We ran r2SCAN+rVV10 on the Heusler SnNi$_{2}$Hf(110) surface (11.0 Å film) and found that its workfunction is 4.31 eV.
We ran PBEsol on Ir$_{3}$La$_{2}$MgGe$_{4}$ (C222) and found that its mean density of states in a window of roughly ±0.4 eV centred on E$_{F}$ is 0.581 states/eV per atom.
We ran optB88-vdW on CdS (P4$_{2}$/mnm) (remark: doubtful: it includes the strain energy of another functional's geometry) and found that its formation enthalpy is -0.74 eV per atom. Measurements on CdS (α (hexagonal), P63mc) find a formation enthalpy of -162 kJ/mol (298 K).
We ran HSE06 on Pd$_{3}$Au$_{4}$ (Immm) and found that its theoretical band gap E$_{g}$ is 0.00 eV.
When Ti3Si2Ge4 (C2) is calculated with r2SCAN-L (remark: doubtful: it includes the strain energy of another functional's geometry), the formation energy referenced to the P6222 phases of TiSi$_{2}$ and TiGe$_{2}$ is 21.20 meV atom⁻¹.
We ran BEEF-vdW on $\mathrm{Cd_{Mo}}$ in Al$_{5}$Mo (P6$_{3}$22) (1 in 6) and found that its mean density of states in a window of roughly ±0.4 eV centred on E$_{F}$ is 0.297 states/eV per atom.
We ran TASK on neutral $\mathrm{V_{Sr}}$ in ZrBi$_{2}$SrO$_{6}$ (R3) (40-atom cell) and found that its theoretical largest energy gap near the Fermi level is 2.646 eV and its theoretical occupied-unoccupied gap is 2.646 eV.
We ran optB88-vdW on neutral $\mathrm{V_{Cd}}$ (site 2 of 2) in Zn$_{4}$Cd$_{2}$S$_{3}$Se$_{3}$ (Pm) (24-atom cell) and found that its theoretical largest energy gap near the Fermi level is 1.274 eV and its theoretical occupied-unoccupied gap is 0.000 eV.
When $\mathrm{Mn_{Ta}}$ in TaSi$_{2}$ (P3$_{2}$12) (1 in 9) is calculated with SCAN+rVV10 (remark: doubtful: it includes the strain energy of another functional's geometry), the ΔE$_{sub}$ is 1.45 eV.
When $\mathrm{In_{Mg}}$ in Fe$_{3}$Mg$_{2}$P (R$\bar{3}$m) (12.5% In) is calculated with PBEsol (remark: not the ground state), the mean density of states in a window of roughly ±0.4 eV centred on E$_{F}$ is 0.745 states/eV per atom, the spin polarization ratio near the Fermi energy is -37.58 %, the total magnetic moment per cell is 18.5 Bohr magnetons and the maximum local spin moment is 1.687 Bohr magnetons.
When neutral $\mathrm{V_{Ni}}$ (site 1 of 4) in InNi$_{8}$Sc$_{3}$ (P3m1) (36-atom cell, from the pure elements) is calculated with r2SCAN+rVV10, the formation energy is 1.99 eV.
We ran PBEsol on the In$_{5}$Ni$_{2}$Zr(100) surface (I4/mmm) (4.3 Å film) and found that its surface energy is 1.19 J/m^2.